DFT results

| compound | symmetry | functional | result |
|---|---|---|---|
| rhombohedral LiNiF$_{3}$ | R-3c | DFT (r2SCAN) | bulk modulus 99 GPa |
| double perovskite Sr$_{2}$AlTaO$_{6}$(210) surface | - | DFT (r2SCAN) | surface energy 1.58 J/m² |